DFT results

Compound  System  Functional  Remark  Result
CoSi2(001)/Pca2_1-Hf0.5Zr0.5O2(001)/CoSi2(001) junction in short circuit with Si termination of both electrodes  8 cation planes thick, ordered alloy, fluorite-type CoSi2 strained to fit the film, abrupt single-domain model, polarization counted from cubic fluorite, with 1/2 O removed and 1/2 F added for each outermost cation at its top interface, polarized away from the top interface  PBEsol with a finer k-mesh on r2SCAN+rVV10 geometries  not checked against measurements; the electrode is strained by up to 5.1%; includes any change in the interface's reconstruction  energy change from the stoichiometric interface (relative to O2 and F2 at 0 K, uncorrected) 0.62 eV per O replaced
ferroelectric Pca2_1 Hf0.5Zr0.5O2(001) film sandwiched between Ti-terminated TiN(111) electrodes under short-circuit conditions  8 cation planes thick, ordered alloy, rock-salt TiN strained to fit the film, abrupt single-domain model, polarization counted from cubic fluorite, with 1/2 O removed and 1/2 N added for each outermost cation at its top interface, polarized toward the top interface  RPBE on r2SCAN+rVV10 geometries  not checked against measurements; the film became distorted at an interface; the reference film became distorted at an interface; includes any change in the interface's reconstruction  energy change from the stoichiometric interface (relative to O2 and N2 at 0 K, uncorrected) 1.76 eV per O replaced